First-principles data

We ran PET-OMat-S (machine-learned potential) on the (001) surface of MgSc3Zn in Cmcm (9.4 Å film) and found that its surface energy per unit area is 0.97 J/m^2.
When the (11-20) Fe3Ga2 surface in R-3m (d_slab = 6.1 Å) is calculated with r²SCAN (remark: doubtful: it includes the strain energy of another functional's geometry), the surface energy per unit area is 1.67 J/m^2.